With HSE06 on r2SCAN+rVV10 geometries, we obtain for an SnS-type monolayer of SnS (at +4% biaxial strain, in a form with no polar shift, on the polar form's lattice) (remark: not checked against measurements) an energy referenced to the polar state of 235.17 meV per 4-atom cell.